Calculated properties

| formula | space group | method | remark | result | experiment |
|---|---|---|---|---|---|
| Cr1 Mg2 N4 Zn1 | I-42m | r²SCAN | - | band gap pressure coefficient 7.4 meV/GPa; theoretical band-gap deformation potential dE_g/d ln V -1.09 eV; theoretical a_V (lowest direct gap) -1.90 eV; K 147 GPa | - |
| C6H5IN2O2 | P-1 | r2SCAN+rVV10 | - | band gap pressure coefficient -96.9 meV/GPa; theoretical band-gap deformation potential dE_g/d ln V 1.24 eV; theoretical a_V (lowest direct gap) 1.06 eV; K 12.8 GPa | - |
| C₁₀H₇Br₃N₂O | P-1 | r2SCAN+rVV10 | - | band gap pressure coefficient -91.4 meV/GPa; theoretical band-gap deformation potential dE_g/d ln V 1.19 eV; theoretical a_V (lowest direct gap) 1.11 eV; K 13.0 GPa | - |
| Ga1 Nb1 O6 V1 | P4₂nm | r2SCAN+U | - | band gap pressure coefficient -1.2 meV/GPa; theoretical band-gap deformation potential dE_g/d ln V 0.29 eV; theoretical a_V (lowest direct gap) 0.23 eV; logarithmic volume derivative of the magnetic moment 0.51; K 236 GPa | - |
| Al2 Ba1 Ge1 O6 | C2/c | r²SCAN | - | band gap pressure coefficient 61.3 meV/GPa; theoretical band-gap deformation potential dE_g/d ln V -1.61 eV; theoretical a_V (lowest direct gap) -2.01 eV; K 26.2 GPa | - |
| Li2CdGeS4 | Pmn21 | r²SCAN | - | band gap pressure coefficient 68.4 meV/GPa; theoretical band-gap deformation potential dE_g/d ln V -2.87 eV; theoretical a_V (lowest direct gap) -2.87 eV; K 41.9 GPa | - |
| Cd1 F1 Na2 O4 P1 | Pnma | r²SCAN | - | band gap pressure coefficient 45.9 meV/GPa; theoretical band-gap deformation potential dE_g/d ln V -3.42 eV; theoretical a_V (lowest direct gap) -4.71 eV; K 74.5 GPa | - |
| Ga1 In1 O6 Zn3 | Cm | r²SCAN | - | band gap pressure coefficient 16.7 meV/GPa; theoretical band-gap deformation potential dE_g/d ln V -2.72 eV; theoretical a_V (lowest direct gap) -2.92 eV; K 162 GPa | - |
| Li3 O6 Rh2 Sc1 | C2/m | r²SCAN | - | band gap pressure coefficient 18.3 meV/GPa; theoretical band-gap deformation potential dE_g/d ln V -2.24 eV; theoretical a_V (lowest direct gap) -1.79 eV; K 122 GPa | - |
| AgMg2AlSe4 | I-42m | r2SCAN+rVV10 | - | band gap pressure coefficient 72.7 meV/GPa; theoretical band-gap deformation potential dE_g/d ln V -4.03 eV; theoretical a_V (lowest direct gap) -3.76 eV; K 55.5 GPa | - |
| Ca3 P2 | C2/m | r2SCAN+rVV10 | - | band gap pressure coefficient -37.0 meV/GPa; theoretical band-gap deformation potential dE_g/d ln V 1.56 eV; theoretical a_V (lowest direct gap) 0.91 eV; K 42.1 GPa | - |
| fergusonite TbTaO₄ | - | r²SCAN | 4f levels left out | band gap pressure coefficient -0.3 meV/GPa; theoretical band-gap deformation potential dE_g/d ln V 0.06 eV; theoretical a_V (lowest direct gap) 0.69 eV; K 164 GPa | - |
| Cu1 Na1 O2 | C2/m | r²SCAN | - | band gap pressure coefficient -5.7 meV/GPa; theoretical band-gap deformation potential dE_g/d ln V 0.32 eV; theoretical a_V (lowest direct gap) -0.24 eV; K 55.2 GPa | - |
| Bi2 F8 Pd1 | C2/m | r2SCAN+rVV10 | - | band gap pressure coefficient -19.2 meV/GPa; theoretical band-gap deformation potential dE_g/d ln V 1.09 eV; logarithmic volume derivative of the magnetic moment 0.03; K 56.9 GPa | - |
| TaFeAs | F-43m | r²SCAN | - | band gap pressure coefficient -0.8 meV/GPa; theoretical band-gap deformation potential dE_g/d ln V 0.17 eV; theoretical a_V (lowest direct gap) -1.77 eV; K 213 GPa | - |
| Cu1 O2 Rb1 | Cmcm | r²SCAN | - | band gap pressure coefficient 11.1 meV/GPa; theoretical band-gap deformation potential dE_g/d ln V -0.32 eV; theoretical a_V (lowest direct gap) -0.32 eV; K 29.0 GPa | - |
| BaBiVO5 | P-1 | r²SCAN | - | band gap pressure coefficient -14.7 meV/GPa; theoretical band-gap deformation potential dE_g/d ln V 0.43 eV; theoretical a_V (lowest direct gap) 1.36 eV; K 29.5 GPa | - |
| F1 P1 Sr1 Zn1 | P4/nmm | r²SCAN | - | band gap pressure coefficient 1.0 meV/GPa; theoretical band-gap deformation potential dE_g/d ln V -0.06 eV; theoretical a_V (lowest direct gap) -0.06 eV; K 64.7 GPa | - |
| As2 Ba1 Cd1 O7 | P-1 | r²SCAN | - | band gap pressure coefficient 33.3 meV/GPa; theoretical band-gap deformation potential dE_g/d ln V -2.10 eV; theoretical a_V (lowest direct gap) -2.76 eV; K 63.0 GPa | - |
| AgGa3As2Se2 | P-4m2 | r²SCAN | - | band gap pressure coefficient 68.0 meV/GPa; theoretical band-gap deformation potential dE_g/d ln V -4.35 eV; theoretical a_V (lowest direct gap) -4.35 eV; K 64.0 GPa | - |
| Bi1 Cs1 S4 Si1 | P2₁/c | r2SCAN+rVV10 | - | band gap pressure coefficient -107 meV/GPa; theoretical band-gap deformation potential dE_g/d ln V 2.17 eV; theoretical a_V (lowest direct gap) 2.45 eV; K 20.3 GPa | - |
| C₄H₁₂Cu₂F₄N₂O₄ | C2/c | r2SCAN+rVV10 | - | band gap pressure coefficient -47.3 meV/GPa; theoretical band-gap deformation potential dE_g/d ln V 0.78 eV; theoretical a_V (lowest direct gap) 0.85 eV; logarithmic volume derivative of the magnetic moment -0.03; K 16.4 GPa | - |
| sanguite (KCuCl₃) | P2₁/c | r²SCAN | - | band gap pressure coefficient -17.6 meV/GPa; theoretical band-gap deformation potential dE_g/d ln V 0.29 eV; theoretical a_V (lowest direct gap) 0.27 eV; logarithmic volume derivative of the magnetic moment 0.04; K 16.4 GPa | - |
| Mg2SeS | R-3m | r²SCAN | - | band gap pressure coefficient 22.0 meV/GPa; theoretical band-gap deformation potential dE_g/d ln V -1.60 eV; theoretical a_V (lowest direct gap) -2.93 eV; K 72.4 GPa | - |
| Na1 O4 V2 | C2/c | r2SCAN+U | - | band gap pressure coefficient 4.2 meV/GPa; theoretical band-gap deformation potential dE_g/d ln V -0.27 eV; theoretical a_V (lowest direct gap) -0.37 eV; logarithmic volume derivative of the magnetic moment 0.12; K 65.1 GPa | - |
| C₁₄H₈AuFeN₇ | C2/m | r2SCAN+rVV10 | - | band gap pressure coefficient -27.9 meV/GPa; theoretical band-gap deformation potential dE_g/d ln V 0.50 eV; theoretical a_V (lowest direct gap) 0.70 eV; K 18.0 GPa | - |
| Br4 Rb1 S1 Ta1 | C2 | r2SCAN+rVV10 | - | band gap pressure coefficient -156 meV/GPa; theoretical band-gap deformation potential dE_g/d ln V 2.26 eV; theoretical a_V (lowest direct gap) 1.73 eV; K 14.5 GPa | - |
| ScAlO3 | R-3 | r²SCAN | - | band gap pressure coefficient 14.4 meV/GPa; theoretical band-gap deformation potential dE_g/d ln V -3.10 eV; theoretical a_V (lowest direct gap) -3.13 eV; K 216 GPa | ScAlO3 (orthorhombic perovskite, Pnma): bulk modulus 218 GPa (298 K) |
| H1 K2 S4 Sb1 Zn1 | P-1 | r²SCAN | - | band gap pressure coefficient -34.6 meV/GPa; theoretical band-gap deformation potential dE_g/d ln V 0.75 eV; theoretical a_V (lowest direct gap) 0.47 eV; K 21.7 GPa | - |
| Ca1 O6 Pd3 | Cmmm | r²SCAN | - | band gap pressure coefficient 10.6 meV/GPa; theoretical band-gap deformation potential dE_g/d ln V -1.96 eV; theoretical a_V (lowest direct gap) -2.12 eV; K 184 GPa | - |
| ordered In₀.₂₅Ga₀.₇₅Te | P6₃mc | r2SCAN+rVV10 | - | band gap pressure coefficient -215 meV/GPa; theoretical band-gap deformation potential dE_g/d ln V 4.79 eV; theoretical a_V (lowest direct gap) 0.92 eV; K 22.3 GPa | - |
| CaSnS2 | P21/m | r2SCAN+rVV10 | - | band gap pressure coefficient -31.2 meV/GPa; theoretical band-gap deformation potential dE_g/d ln V 1.48 eV; theoretical a_V (lowest direct gap) 1.46 eV; K 47.5 GPa | - |